Simulation summary

PBEsol at r²SCAN's lattice predicts that Be on Ga's site next to Ca on Ga's site in β-Ga2O3 in C2/m (charge -1, at a 4-fold site of Ga and a 6-fold site of Ga, C1 symmetry) has an average Be–O bond length over 4 bonds to the defect Be of 1.664 Å.